Li4P2O7 (tetralithium diphosphate) (P-1), at a temperature of 600 K by r2SCAN -> phonon thermal conductivity in the a direction inside one 100 nm grain 2.5 W/m-K, lattice thermal conductivity κL of an individual 100 nm crystallite along the b axis 2.3 W/m-K, lattice thermal conductivity κL of an individual 100 nm crystallite along the c axis 2.5 W/m-K